Simulation summary

Mn2TaS6 in C2/m, (10-1) surface, ending in 2 S over 4 S; r2SCAN+rVV10; surface energy 0.16 J/m2
Ba₂Ti₄O₉F₂ in C2/m, O-on-F antisite (O_F); r2SCAN with HSE06 band edges (remark: further charges may be stable); zero phonon line (electron capture at charge 0) 2.85 eV; relaxation energy (electron capture at charge 0) 1.34 eV; mean phonon energy (electron capture at charge 0) 52 meV; lower bound on the Huang Rhys factor (electron capture at charge 0) 26.0; classical barrier to nonradiative capture (electron capture at charge 0) 0.42 eV; emission peak if radiative (electron capture at charge 0) 1.50 eV
Cu2Al2Se3S in C2, Se on S's site, in the growth that favours it most; r2SCAN with HSE06 band edges; formation energy with Fermi level in mid gap -0.02 eV
K₂Y₄Cu₄Se₉ in C2/m, (20-1) surface, terminated by K over a half-occupied layer of Se, Se, Cu and YCu, from the bulk band edges; DFT-HSE06; ionization potential 3.63 eV